First-principles data

Ge₂NbNiSi₂ [C2], under 5 GPa pressure
functional: PBE
computed band gap: 0.00 eV

TiSiO4 [Cmmm], on the lattice of GeSiO4
functional: HSE06
computed band gap: 2.78 eV

rhombohedral perovskite potassium metaniobate
functional: HSE06@PBE
computed band gap: 3.99 eV

TiW₄ [R-3m]
functional: PBEsol
computed band gap: 0.00 eV